Compound & Space group & Method & Site-projected magnetic moment of Np [μB] \\
\hline
NpZn₃As₃ & R3̄, no. 148 & DFT-r2SCAN & 3.73 \\